Simulation summary

HSE06-D3(BJ)//r2SCAN+rVV10 gives the reaction O-H* + SiH(NMe2)3 → O-SiH(NMe2)2* + HNMe2 (first ligand exchange) on hydroxylated m-HfO2(-111) (2.3 terminal OH nm⁻², 2.3 bridging OH nm⁻²) (simulation box cross-sectional area: 1.31 nm2) (remark: not checked against measurements; includes a rearrangement after desorption; other bonds change too; the by-product is still bonded) a desorption energy of the gaseous product of -0.17 eV. r2SCAN+rVV10 gives the reaction O-H* + O-La(OH)2* → (O)2La(OH)* + H2O (condensation; following O-H* + LaCp3 → O-La(C5H5)2* + CpH and then O-La(C5H5)2* + H2O → O-La(C5H5)(OH)* + CpH and then O-La(C5H5)(OH)* + H2O → O-La(OH)2* + CpH; the grafted La is bonded to two O and three OH of the surface) on OH-covered a-SiO2 with 4.1 OH sites per nm² (simulation box cross-sectional area: 1.45 nm2) (remark: not checked against measurements; one patch of a glass that a learned potential made; other bonds change too) a desorption energy of the gaseous product of 0.94 eV. r2SCAN+rVV10 gives the etch step *Ga + *NH2 + HF(g) → *Ga-F + NH3(g) (HF turning NH2 into NH3; once the site has reacted with 1 HF) on GaN(10-10) surface passivated with one fluorine atom on every top-layer gallium and one hydrogen atom on every top-layer nitrogen (simulation box with 0.99 nm² in-plane area) (remark: not checked against measurements; a better way to the gas may need less; includes a rearrangement after desorption) a desorption energy of the gaseous product of 0.72 eV. RPBE//r2SCAN+rVV10 gives the etch step (*N)2(*NH)Si(OH) + H2O(g) + H2O(g) → (*N)(*NH)Si(OH)2 + *NH + H2O(g) (H2O breaking the Si-N back bond (to *N), with a second H2O as the proton's relay) on β-Si3N4(0001) with a mixed termination of 6.0 NH2 nm⁻² and 6.0 NH nm⁻² (simulation box with 1.50 nm² in-plane area) (remark: not checked against measurements; a better way to the gas may need less) a desorption energy of the gaseous product of 0.05 eV.